{"formula": "ZrMo₄VN₆", "sg": "R3", "xc": "r²SCAN", "cell volume per atom [Å³ per atom]": 10.1}